Computed values

We ran PET-OMat-S (machine-learned potential) on an isolated sheet of Hf1 Se1 Te1 (in-plane εxx = εyy = +1.5%) and found that its total energy per atom referenced to zero strain is 3.976 meV atom⁻¹ and its average in-plane stress σ2D (+ tensile, − compressive) is 0.962 N/m. When Ta3NbO10 (space group Pm) (+3% biaxial strain in the (100) plane) is calculated with PET-OMAD-S (machine-learned potential), the total energy per atom referenced to zero strain is 32.74 meV atom⁻¹ and the avg. in-plane stress (+ = tension) is 12.27 GPa.